Simulation summary

## reaction CH3OH* → CH3* + OH* on Rh(111) precovered with 1.3 hfac per nm², 1.57 nm² cell, hfac: hexafluoroacetylacetonate
harmonic transition-state theory on optB88-vdW//rev-vdW-DF2 results
remark: the same calculation in rev-vdW-DF2 missed its lab check on clean surfaces' barriers; the barrier may be too high, as the path starts above the reactants' lowest state
log10 k$_f$(200 °C) in s⁻¹: -8.5
log10 k$_f$(300 °C) in s⁻¹: -4.6
log10 k$_f$(400 °C) in s⁻¹: -1.9
log10 of the backward rate constant in site⁻¹ s⁻¹ at 300 °C and unit coverages: -4.5
log10 of the unblocked reaction probability per gas-surface encounter at 300 °C (no blocking by the layer): -11.3

## dissociation of adsorbed HCOOH into adsorbed HCOO and H on F-precovered Ir(211) (12.8 F atoms per nm²), cell cross-section 1.09 nm^2
harmonic transition-state theory on optB88-vdW//rev-vdW-DF2 results
remark: the same calculation in rev-vdW-DF2 missed its lab check on clean surfaces' barriers; the barrier may be too high, as the path starts above the reactants' lowest state; the layer rearranges into a higher form than its reference, and a lower one may exist
log10 k$_f$(200 °C) in s⁻¹: -6.9
log10 k$_f$(300 °C) in s⁻¹: -3.5
log10 k$_f$(400 °C) in s⁻¹: -1.0
log10 of the backward rate constant in site⁻¹ s⁻¹ at 300 °C and unit coverages: 3.6
log10 of the unblocked reaction probability per gas-surface encounter at 300 °C (no blocking by the layer): -10.8

## elementary step CH$_3$OH(ad) → CH$_3$O(ad) + H(ad) on acac-modified Ru(10-15) (ligand density 1.8 nm⁻²), 1.69 nm² cell, acac: acetylacetonate
harmonic transition-state theory on RPBE//rev-vdW-DF2 results
remark: the barrier may be too high, as the path starts above the reactants' lowest state
log10 k$_f$(200 °C) in s⁻¹: 5.7
log10 k$_f$(300 °C) in s⁻¹: 7.0
log10 k$_f$(400 °C) in s⁻¹: 8.0
log10 of the backward rate constant in site⁻¹ s⁻¹ at 300 °C and unit coverages: 1.3

## Mo(c-CCHCHCHCHCH)(C$_6$H$_6$)* → Mo(C$_6$H$_6$)* + c-CCHCHCHCHCH* on Mo(110)
harmonic transition-state theory on r²SCAN+rVV10//rev-vdW-DF2 results
remark: the same calculation in rev-vdW-DF2 missed its lab check on barriers; an adsorbate's ring lies on the surface, and has nearly left its metal; the saddle has no imaginary mode on a rigid slab
log10 k$_f$(200 °C) in s⁻¹: 1.8
log10 k$_f$(300 °C) in s⁻¹: 3.8
log10 k$_f$(400 °C) in s⁻¹: 5.2
log10 of the backward rate constant in site⁻¹ s⁻¹ at 300 °C and unit coverages: 6.7